According to harmonic transition-state theory on optB88-vdW//rev-vdW-DF2, the dissociation of adsorbed HCOOH to adsorbed HCOO and H on Ru(0001) with 2.5 preadsorbed acetylacetonate ligands per nm² (1.59 nm² cell, acac: acetylacetonate) (remark: the same calculation in rev-vdW-DF2 missed its lab check on clean surfaces' barriers; any barrier to entering the layer is left out) has a decadic logarithm of the reactive sticking coefficient at 300 °C in the absence of blocking by the layer of -0.1.
At the harmonic transition-state theory on optB88-vdW//rev-vdW-DF2 level, the reaction Mo(CH2CHCH2)Cp(CO)2* → Mo(CH2CHCH2)(CO)2* + (Cp)* on Mo(321) precovered with 10.8 NH per nm² (1.67 nm² cell) (remark: the same calculation in rev-vdW-DF2 missed its lab check on clean surfaces' barriers; the path may rise further; only an estimate, as no saddle converged; may be too fast, as any rise to the separated fragments isn't counted) shows a decadic logarithm of the reactive sticking coefficient at 300 °C in the absence of blocking by the layer of -14.3.
According to harmonic transition-state theory on RPBE//rev-vdW-DF2, the reaction Rh(MeCp)(chd)* → Rh(cyclo[CH2CHCHCHCHCH])(MeCp)* + H* on Rh(111) precovered with 1.3 (MeCp) per nm² (1.57 nm² cell, chd: 1,3-cyclohexadiene) (remark: any barrier to entering the layer is left out; may be too fast, as any rise to the separated fragments isn't counted) has a decadic logarithm of the reactive sticking coefficient at 300 °C in the absence of blocking by the layer of -17.2.
At the harmonic transition-state theory on RPBE//rev-vdW-DF2 level, the reaction Ir(hfac)(CO)2* → Ir(hfac)(CO)* + CO* on Ir(211) precovered with 7.7 CO per nm² (1.82 nm² cell, hfac: hexafluoroacetylacetonate) (remark: may be too fast, as any rise to the separated fragments isn't counted) shows a decadic logarithm of the reactive sticking coefficient at 300 °C in the absence of blocking by the layer of -34.0.